Calculated properties

compound & symmetry & case & method & remark & result \\
\hline
nickel disilicide & Fm3̄m & interstitial H atom & r2SCAN + defect scattering theory & not checked against measurements; the real crystal may never be dilute in its defects; another form may be the real one & specific residual resistivity (dilute limit) 0.583 μΩ cm per at.% \\
one Ag adatom on freestanding monolayer h-BN with a single V_B, in-plane lattice expanded by 6% biaxially & - & - & RPBE on r2SCAN+rVV10 geometries & not checked against measurements; leaving the opening costs more & ΔE‡ for passage through the sheet, relative to the landing site 0.85 eV \\
monoclinic HfO2 & P21/c & Ir on Hf's site, net spin 0 μB at charge -1 and 1 μB at charge -2 & HSE06 & a lower electronic state was found; one charge is never the lowest (negative U); such values missed their lab check & reorganization energy in charge state -1, from the optimized geometry of charge state -2 3.18 eV \\
wurtzite ZnO with Mg on 25% of the cation sites, with the dopants filling whole columns along c & - & stress-free, Zn36Mg12O48 cell, uniform polarization reversal through the layered hexagonal structure & r2SCAN+rVV10 & - & transition-state cell volume normalized per cation site 22.52 Å3; c/a ratio at the saddle point 1.325; calculated band gap (at the transition state) 1.88 eV \\